Simulation summary

WMoSi4 in I41/amd was studied in r2SCAN, where its density of states within about 0.4 eV of the Fermi energy equals 0.094 states/eV per atom.